DFT results

Calculations on Pca2₁ Hf0.5Zr0.5O2 with Ba on 3.12% and Ta on 6.25% of the cation sites (stress-free, one quasi-random Zr15Hf14Ta2BaO64 cell) with r2SCAN+rVV10 yield an effective coordination number of Ba of 7.0, a mean bond length of Ba of 2.491 Å, an effective coordination number of O of 3.3 and a mean bond length of O of 2.132 Å.